{"formula": "Ru3WSc2", "sg": "P-3m1", "xc": "DFT-r2SCAN", "mean interband ε2 from 800 to 2500 nm": 30}
{"formula": "PdCeP", "sg": "P63/mmc", "xc": "DFT-r2SCAN", "permittivity at 633 nm (ε1)": 7.6, "permittivity at 633 nm (ε2)": 20}
{"formula": "HfTaC2", "sg": "R-3m", "xc": "DFT-r2SCAN", "interband ε2 (3 eV)": 8.3, "interband ε2 (5 eV)": 11}
{"formula": "NaGaTeSe", "sg": "Cc", "xc": "r2SCAN+rVV10", "quadrupole coupling size (Ga) [MHz]": 15.6, "highest NQR line (Ga) [MHz]": 7.92, "field gradient Vzz (Te) [×10²¹ V/m²]": -34.2, "field gradient's asymmetry (Te)": 0.90, "field gradient Vzz (Se) [×10²¹ V/m²]": -22.3, "field gradient's asymmetry (Se)": 0.81}
{"formula": "Hg2K3Cl2F5", "sg": "I4/mmm", "xc": "DFT-r2SCAN", "distance to the next valence band [eV]": 0.22}
{"formula": "CsSrTiF6", "sg": "Imma", "xc": "DFT-HSE06", "theoretical least direct gap [eV]": 3.24}
{"formula": "NiY4Te", "sg": "Pnma", "xc": "DFT-r2SCAN", "energy of formation [eV/atom]": -0.64}
{"formula": "Al4Ag8Y", "sg": "I4/mmm", "xc": "DFT-r2SCAN", "bulk modulus [GPa]": 101}
{"formula": "MgNi15Sn4", "sg": "P4/mmm", "xc": "DFT-r2SCAN", "states at the Fermi level per eV per atom of its element (Ni 3d)": 0.69, "states at the Fermi level per eV per atom of its element (Sn 5s)": 0.043, "states at the Fermi level per eV per atom of its element (Sn 5p)": 0.13}
{"formula": "La8Ir3Pt2", "sg": "P-1", "xc": "DFT-r2SCAN", "mean Bader charge (La) [e]": 1.26, "mean Bader charge (Ir) [e]": -2.01, "mean Bader charge (Pt) [e]": -2.03}
{"formula": "TlPF6", "sg": "R-3m", "xc": "r2SCAN shifted to the HSE06 gap", "onset of direct absorption at 1 per μm [eV]": 7.52, "theoretical onset above band gap [eV]": 0.36, "onset of direct absorption at 10 per μm [eV]": 7.67, "direct absorption at 589 nm [per μm]": 0.00, "efficiency of an ideal solar cell 0.5 μm thick by direct absorption [%]": 0.0}
{"formula": "Y2Fe", "sg": "C2/m", "xc": "DFT-r2SCAN", "electrons per atom (filled shells, Y 4d)": 2.1, "band centre from the Fermi level (filled shells, Y 4d) [eV]": -1.36, "electrons per atom (filled shells, Fe 3d)": 6.8, "band centre from the Fermi level (filled shells, Fe 3d) [eV]": -2.32}
{"formula": "CuPd3Se6", "sg": "R3", "xc": "DFT-r2SCAN", "energy of formation [eV/atom]": -0.24}
{"formula": "La2Fe17C2", "sg": "C2/m", "xc": "DFT-r2SCAN", "mean Bader charge (La) [e]": 1.48, "mean Bader charge (Fe) [e]": -0.02, "mean Bader charge (C) [e]": -1.32}
{"formula": "Cr2CaAs2", "sg": "I4/mmm", "xc": "DFT-r2SCAN", "quadrupole coupling size (Cr) [MHz]": 8.46, "highest NQR line (Cr) [MHz]": 4.23, "field gradient Vzz (As) [×10²¹ V/m²]": 8.99, "field gradient's asymmetry (As)": 0.00, "quadrupole coupling size (As) [MHz]": 67.6, "highest NQR line (As) [MHz]": 33.8}
{"formula": "SnZrNi2O6", "sg": "R3", "xc": "r2SCAN+U", "elastic constant (C15) [GPa]": -1.6}
{"formula": "TiMn2F8", "sg": "C2/m", "xc": "r2SCAN+U", "mean Bader charge (Mn) [e]": 1.69, "mean Bader charge (Ti) [e]": 2.60, "mean Bader charge (F) [e]": -0.75}
{"formula": "AuNb2", "sg": "P4/nmm", "xc": "DFT-r2SCAN", "unscreened plasma energy of free electrons [eV]": 4.59, "least unscreened plasma energy over polarisations [eV]": 4.54, "lowest plasmon [eV]": 11.63, "sunlight absorbed by an opaque piece [%]": 41, "daylight through a 10 nm film [%]": 17, "width of hyperbolic range [eV]": 0.00}
{"formula": "Na3HBrCl", "sg": "P21/m", "xc": "r2SCAN+rVV10", "quadrupole coupling size (Br) [MHz]": 10.4, "highest NQR line (Br) [MHz]": 6.01, "field gradient Vzz (Cl) [×10²¹ V/m²]": -0.58, "field gradient's asymmetry (Cl)": 0.05, "quadrupole coupling size (Cl) [MHz]": 1.15, "highest NQR line (Cl) [MHz]": 0.573}
{"formula": "Co2LaBC", "sg": "Cmcm", "xc": "DFT-r2SCAN", "quadrupole coupling size (Co) [MHz]": 27.0, "highest NQR line (Co) [MHz]": 5.62, "field gradient Vzz (B) [×10²¹ V/m²]": 0.63, "field gradient's asymmetry (B)": 0.65, "quadrupole coupling size (B) [MHz]": 0.621, "highest NQR line (B) [MHz]": 0.332}
{"formula": "Ta4Ru5Rh", "sg": "C2/m", "xc": "DFT-r2SCAN", "colour CIELAB (L*)": 80, "colour CIELAB (a*)": -1, "colour CIELAB (b*)": -1, "colour CIELAB (C*)": 2}
{"formula": "MoTl2I4Cl2", "sg": "P-1", "xc": "r2SCAN+U+rVV10", "sizes of spin moments (with spin-orbit coupling, Mo) [μB]": 2.10}
{"formula": "PuCdTl2Se4", "sg": "P2/m", "xc": "r2SCAN+rVV10", "electron mass (at 11° from a) [m_e]": 3.0, "electron mass (along b) [m_e]": 7.2, "electron mass (at 11° from the normal to the ab plane) [m_e]": 10}
{"formula": "Cu5AgAu2", "sg": "Pbam", "xc": "DFT-r2SCAN", "states at the Fermi level per eV per atom of its element (Cu 3d)": 0.095, "states at the Fermi level per eV per atom of its element (Ag 4d)": 0.047, "states at the Fermi level per eV per atom of its element (Au 5d)": 0.086}